Simulation summary

Formula  Symmetry  System  Functional  Ionisation energy [eV]
monoclinic Ni₄ZnO₅(31-2) surface  C2/m, monoclinic  -  r2SCAN meta-GGA  4.79
fluorite-type SrCl2  Fm-3m  (111) surface  r2SCAN+rVV10  7.58
monoclinic Rb₂SiS₃(11-1) surface  C2/m, monoclinic  -  r2SCAN+rVV10  4.52
Ge4SeS3  P-1  (001) surface  r2SCAN+rVV10  5.06